Computed values

aqueous cleavage of the Si-O bond of Si(OH)F2-OH by two HF, 3 further explicit waters, etchant at 1 mol/L, its parts already together, associative path
functional: ωB97M-V/C-PCM//B3LYP-D4
remark: this method missed its lab check; the change with temperature is unreliable
log10 of the Eyring rate constant per bond (s⁻¹) at 80 °C and 1 M preassociated etchant: 3.6

H3O⁺-assisted cleavage of the Si–Ge bond by HF in water for the SiH3-GeH3 cluster model of SiGe, 3 further explicit waters, etchant at 1 mol/L, its parts already together, direct path with no adduct
functional: LC-ωPBE-D3(BJ)/SMD//B3LYP-D4
remark: this method missed its lab check; the change with temperature is unreliable; ωB97M-V's barriers for Ge and SiGe are far above those from measured etch rates
log10 of the Eyring rate constant per bond (s⁻¹) at 80 °C and 1 M preassociated etchant: -8.2

aqueous cleavage of the Ga-O bond of Ga(OH)2(H2O)-OZn(OH)(H2O)2 (a cluster model of an oxide of In, Ga, Zn or Sn, such as IGZO or ITO) by H2O2 (keeping its O-O bond), 3 further explicit waters, etchant at 1 mol/L, a path on which the metal first binds the new group
functional: LC-ωPBE-D3(BJ)/SMD//B3LYP-D4
remark: this method missed its lab check; the change with temperature is unreliable; the metal has fewer neighbors than in many solids, so may react far more easily than its film; the metal may hold too few waters; ωB97M-V's barriers on metals are below measured ones; forms with a further bridge, which can be much lower, were left out
log10 of the Eyring rate constant per bond (s⁻¹) at 80 °C and 1 M etchant: 5.4

Ge-Si bond oxidation in an aqueous medium with HO2⁻ as the oxidant (SiGe represented by a Ge(SiH3)(OH)F-SiH3 cluster), 3 further explicit waters, etchant at 1 mol/L, multistep oxidation
functional: r2SCAN-D4/SMD//B3LYP-D4
remark: this method missed its lab check; the change with temperature is unreliable; ωB97M-V's barriers for Ge and SiGe are far above those from measured etch rates
log10 of the Eyring rate constant per bond (s⁻¹) at 80 °C and 1 M etchant: 9.7